Computed values

Calculations on PdAuSn$_8$ (#21) (-1.5% biaxial strain in the (100) plane) with r2SCAN yield a ⟨σ$_∥$⟩ (tension positive) of -1.319 GPa.

Calculations on rhombohedral perovskite GaLaO$_3$ (-1.2% biaxial strain in the (0001) plane) with PET-MAD-S 1.6+D3(BJ) (machine-learned potential) (remark: without LO-TO splitting) yield a highest optical phonon frequency at Γ of 742 cm^-1.

With PBEsol, we obtain for Li$_2$TaNbO$_6$ (#146) a volume of 10.5 A^3/atom.

With PBE+D3(BJ), we obtain for ordered AlP$_{0.5}$As$_{0.5}$ (#160) a bulk modulus B$_0$ of 78 GPa.

Calculations on NiRu (#123) with PET-OMat-S (machine-learned potential) yield a bulk modulus B$_0$ of 244 GPa.

Calculations on PbHgSeTe (#160) with rSCAN yield a volume of 38.3 A^3/atom.

With SevenNet-l3i5 (machine-learned potential), we obtain for TiTa$_2$AlCo$_8$ (#156) a ΔE$_f$ of -0.31 eV atom⁻¹.

Calculations on Cs2BaSnI6 (P4/m) with PET-OMat-S (machine-learned potential) yield a volume of 53.6 A^3/atom.